When an O atom (bonded to 1 In and 2 Ga at 1.84 to 2.32 Å) in low-density non-crystalline InGaZnO₄ (mass density 5.53 g/cm³) (pristine, quenched model 2) is calculated with r2SCAN with semicore states (remark: such values missed their lab check; a learned potential made the glass), the ¹⁷O NMR quadrupolar coupling parameter C_Q is 5.83 MHz.